Calculated properties

| compound | symmetry | functional | result |
|---|---|---|---|
| Sc4GaSnN2 | P-6m2 | r2SCAN meta-GGA | tin 5s occupation number per atom 1.5; occupied Sn 5s band centre relative to E_F -7.49 eV; tin 5p occupation number per atom 2.9; occupied Sn 5p band centre relative to E_F -2.99 eV; nitrogen 2p occupation number per atom 4.2; occupied N 2p band centre relative to E_F -4.16 eV |
| CsNbN2 | Fd-3m | r2SCAN meta-GGA | cesium 5p occupation number per atom 5.9; barycentre of the filled part of the Cs 5p band referenced to the valence band edge E_v -8.92 eV; niobium 4d occupation number per atom 3.0; barycentre of the filled part of the Nb 4d band referenced to the valence band edge E_v -3.08 eV; nitrogen 2p occupation number per atom 4.2; barycentre of the filled part of the N 2p band referenced to the valence band edge E_v -2.12 eV |